Computed values

[DFT-PBEsol] Sc5SiTe5 (C2/m): ρ_calc = 5.32 g cm⁻³, energy relative to the most stable decomposition products = 49 meV/atom, density of states at the Fermi energy = 0.26 per eV per atom
[rev-vdW-DF2] monoclinic Nb(NS2)8(AsF6)7F6 (C2/m, No. 12): E_f = -1.5 eV atom⁻¹
[DFT (r2SCAN)] hexagonal Hf3Pd2In3 (P-62m, No. 189): magnetic moment = 0.0 μB per atom
[DFT (r2SCAN)] tetragonal CuIn2PSe2 (I-4m2, No. 119): V/N = 25 Å³ per atom
[r²SCANh] tetragonal Cu16Zn7BeGe8S32 (P-42m, No. 111): E_f = -0.6 eV atom⁻¹
[r²SCAN+rVV10] triclinic Ga3Mo(NO2)4(NO3)16 (P1, No. 1) (remark: the magnetic order is undecided): magnetic moment = 0.0 μB per atom
[r²SCAN+rVV10] tetragonal Hf5Pt (P4/mmm, No. 123): modulus of rigidity = 48 GPa, Young modulus = 128 GPa
[hybrid DFT (HSE06)] tetragonal HfGe2O6 (P42/mnm, No. 136): HSE06 Fermi surface complexity factor for electrons = 1, minimum eigenvalue of the electron effective mass tensor at the HSE06 level = 0.35 m_e, HSE06 conduction-band effective mass in the heavy-mass direction = 0.39 m_e, minimum vertical separation between the two lowest conduction bands near the CBM (HSE06) = 0.39 eV, assured Nv*K* for electrons (HSE06) = 1, assured conduction-band density of states effective mass at the HSE06 level = 0.37 m_e
[DFT (r2SCAN)] cubic zirconium monogermanide (Fm-3m, No. 225): E_f = -0.9 eV atom⁻¹
[DFT (r2SCAN)] hexagonal V64IrSi31C32 (P-6m2, No. 187), spin-paired calculation: E_f = -0.6 eV atom⁻¹
[DFT (r2SCAN)] orthorhombic YNi2In (Pmma, No. 51): modulus of rigidity = 47 GPa, Young modulus = 122 GPa
[r²SCAN+rVV10] hexagonal Th5RuSb3(11-20) (P63/mcm, No. 193): surface energy = 1.2 J/m²
[DFT (r2SCAN)] RbBO2 (R-3c), (0001) surface: surface energy = 0.3 J/m²
[DFT (r2SCAN)] BaRu3O12 (R3c) (remark: the magnetic order is undecided): magnetic moment = 0.1 μB per atom
[DFT (r2SCAN)] orthorhombic IrAl2(100) (Pnma, No. 62): surface energy = 1.9 J/m²
[DFT (r2SCAN)] inverse spinel zinc orthostannate (Imma, No. 74): ρ_calc = 6.42 g cm⁻³, energy relative to the most stable decomposition products = 19 meV/atom, cohesive energy = 4.23 eV atom⁻¹; vs experimental value: Zn2SnO4 (spinel, Fd-3m): density = 6.393 g/cm³ (X-ray density)
[DFT (r2SCAN)] triclinic LaIn17Al6O36 (P1, No. 1): magnetic moment = 0.0 μB per atom
[hybrid DFT (HSE06)] Cu2MgSnSe4 (I-42m): calculated minimum direct band gap = 0.95 eV, calculated SOC-corrected band gap = 0.88 eV
[DFT (r2SCAN)] Zn7Be8NiS16 (P1): V/N = 17 Å³ per atom
[hybrid DFT (HSE06)] hexagonal lanthanum heptatantalate (P-6c2, No. 188): magnetic moment = 0.0 μB per atom
[DFT (r2SCAN)] ScAl2Si (P4/mmm): ρ_calc = 3.21 g cm⁻³, energy relative to the most stable decomposition products = 93 meV/atom, cohesive energy = 4.35 eV atom⁻¹, density of states at the Fermi energy = 0.35 per eV per atom
[DFT (r2SCAN)] Ga27As26N (P1): modulus of rigidity = 49 GPa, Young modulus = 120 GPa
[DFT (r2SCAN)] cubic Ni7Si (Fm-3m, No. 225): E_f = -0.2 eV atom⁻¹
[DFT (r2SCAN)] orthorhombic HfZrN(021) (Pmn21, No. 31): surface energy = 2.0 J/m²